Calculated properties

[r2SCAN+rVV10] CsSnTaS5 in P-1: ΔHf = -1.01 eV/atom
[DFT (r2SCAN)] Y2MgCoC in P4/mmm: ΔHf = -0.22 eV/atom
[DFT (r2SCAN)] La2Au3ZnAl4 in P-4m2: ΔHf = -0.77 eV/atom
[r2SCAN+rVV10] C33H24N4 in P1: ΔHf = 0.04 eV/atom
[DFT (r2SCAN)] Ba-Mg-Zn compound BaMg8Zn4 in I4/mmm: ΔHf = -0.11 eV/atom
[r2SCAN+rVV10] AgPdTe3 in P-1: ΔHf = -0.18 eV/atom
[DFT (r2SCAN)] cadmium titanium oxide (Cd6TiO8) in Fm-3m: ΔHf = -1.64 eV/atom
[DFT (r2SCAN)] palladium phosphide (Pd8P) in I4/mmm: ΔHf = -0.08 eV/atom
[DFT (r2SCAN)] Y-Sc-Pd compound YSc2Pd9 in P4/mmm: ΔHf = -0.87 eV/atom
[DFT (r2SCAN)] Sr-Ag-Zn compound SrAgZn3 in Cmcm: ΔHf = -0.22 eV/atom
[DFT (r2SCAN)] Ca-Mg-Ga compound Ca3Mg2Ga in Cmmm: ΔHf = -0.22 eV/atom
[DFT (r2SCAN)] CuGa(SO4)2 in C2/m: ΔHf = -1.41 eV/atom
[DFT (r2SCAN)] Zn2SiO4 in Pnma: ΔHf = -2.20 eV/atom; vs lab value: Zn2SiO4 (R-3): formation enthalpy -1636.7 kJ/mol, or -2.4233 eV/atom (298 K)
[r2SCAN+U] LuNpO4 in P4/mmm: ΔHf = -3.56 eV/atom
[r2SCAN+rVV10] CdSbCl in Ima2: ΔHf = -0.67 eV/atom
[DFT (r2SCAN)] Ni-Pd-Cu-Ga compound NiPdCuGa in I-4m2: ΔHf = -0.34 eV/atom
[r2SCAN+U] LaPrCr2O8 in I-4m2: ΔHf = -2.75 eV/atom
[DFT (r2SCAN)] La2Au3Zn2 in Cmcm: ΔHf = -0.72 eV/atom
[DFT (r2SCAN)] lithium manganese hydride (Li4MnH6) in Im-3m: ΔHf = -0.31 eV/atom
[DFT (r2SCAN)] manganese niobium telluride (MnNb2Te4) in C2/m: ΔHf = -0.55 eV/atom
[r2SCAN+rVV10] C12H24HgI2O6 in C2/m: ΔHf = -0.34 eV/atom
[DFT (r2SCAN)] ScFe2GeC in Cmcm: ΔHf = -0.31 eV/atom
[DFT (r2SCAN)] Rh-Ga-Sn compound Rh5Ga4Sn in P4/mmm: ΔHf = -0.64 eV/atom
[r2SCAN+rVV10] Rb4I3Br in Cmmm: ΔHf = -1.77 eV/atom